DFT results

AlGaMnO4 (Cmcm) by hybrid DFT (HSE06) → largest unsigned sphere-projected magnetic moment among manganese sites 4.28 Bohr magnetons
Ce5ON4 (Immm) by hybrid DFT (HSE06) → largest unsigned sphere-projected magnetic moment among cerium sites 0.91 Bohr magnetons